Computed values

| crystal | symmetry | case | method | electron effective mass [electron masses] |
|---|---|---|---|---|
| tetragonal Rb2ZnSnTe4 | I-42m | uniaxial [001] strain of -1.5%, laterally clamped | r2SCAN | 0.34 |
| Cd5Pb3S7Te | Cm | - | SG4 | 0.41 |
| rhombohedral Ga2Al5As7 | R3m | - | PBEsol | 0.08 |
| trigonal AlBiO3 | P-3m1 | - | rSCAN | 0.40 |